Computed values

Calculations on MnAg3S4 (No. 121) with HSE yield an enthalpy of formation of -0.12 eV atom⁻¹.
Calculations on Pb3Ge2Si (No. 44) with HSE (remark: doubtful: it includes the strain energy of another functional's geometry) yield an enthalpy of formation of 0.26 eV atom⁻¹.
Calculations on CsCO3 (No. 167) with LAK (remark: doubtful: it includes the strain energy of another functional's geometry) yield an enthalpy of formation of -1.46 eV atom⁻¹.
With r²SCAN, we obtain for CoNi2Ga3 (No. 123) an enthalpy of formation of -0.29 eV atom⁻¹.
Calculations on Hg2Zn3S3Te2 (No. 160) with PET-MAD-S 1.6 (machine-learned potential) yield an enthalpy of formation of -0.52 eV atom⁻¹.
With GGA-PBEsol, we obtain for CdBi2Te2Se2 (C2) an enthalpy of formation of -0.20 eV atom⁻¹.
Calculations on In2BiAs (No. 122) with GGA-PBEsol yield an enthalpy of formation of -0.05 eV atom⁻¹.
Calculations on Zr2PdAs3 (No. 115) with r2SCAN+SOC yield an enthalpy of formation of -0.94 eV atom⁻¹.